Computed values

Ge$_{3}$Si$_{3}$N$_{8}$ in P31c, No. 159 / revPBE (remark: doubtful: it includes the strain energy of another functional's geometry) / formation energy: -0.4 eV atom⁻¹
Ta$_{4}$OsFe$_{2}$Ir in R$\bar{3}$m, No. 166, -2.4% uniaxial deformation along [0001] / r2SCAN / density of states within about 0.2 eV of the Fermi energy: 0.619 states/eV per atom / spin polarization ratio near the Fermi energy: 38.06 % / highest spin magnetic moment among all atomic sites: 2.114 μ_B / E(ε) − E(0): 7.555 meV per atom / stress along the uniaxial loading direction (positive for tension): -6.680 GPa
CdInAlO4 in R3m, +2.25% shear strain between [11-20] and [0001] / PBE / effective mass of electrons: 0.21 m_0
indium monoiodide (InI) in P6$_{3}$/mmc, No. 194 / r2SCAN / calculated band gap: 2.4 eV
InGaTe$_{2}$ in P6$_{3}$mc, No. 186 / PBE+D3(BJ) (remark: doubtful: the gap is so narrow that the bands may be crossed or inverted) / calculated band gap: 0.1 eV
HfSnSe$_{2}$Te$_{2}$, free-standing 2D crystal, biaxially strained in plane by +1% / PBEsol / calculated band gap: 0.0 eV
CuNi$_{2}$TeO$_{6}$ in R3, No. 146 / PBE / total magnetic moment per atom: 0.1 μ_B/atom
rutile hafnium(IV) oxide in P4$_{2}$/mnm, No. 136 / HSE06@PBE / calculated band gap: 5.8 eV; vs expt.: HfO2 (phase not stated): band gap 5.5 eV (approximate)
NbMoAl$_{10}$ in R$\bar{3}$, No. 148, -2% uniaxial deformation along [0001] / PBEsol / mean ε$_{trans}$: 0.530 %
ScNiP in F-43m / PBEsol+U / ν$_{H}$: 0.275 / longitudinal acoustic velocity (polycrystalline average): 6.900 km/s / polycrystalline transverse sound velocity: 3.842 km/s / elastic-constant Debye temperature T$_{D}$: 523.7 K
zinc selenogallate (ZnGa$_{2}$Se$_{4}$), free-standing 2D crystal / PBEsol / E$_{vac}$ − E$_{CBM}$: 4.3 eV
NbNiGe$_{2}$Si$_{2}$ in C2, No. 5 / r2SCAN / V/N: 15 Å³/atom